Within DFT (r2SCAN), Ta₄WCr in No. 123 is found to have a states at Fermi level with spin-orbit coupling of 0.87 per eV per atom and a cohesive energy with spin-orbit coupling of 6.86 eV/atom.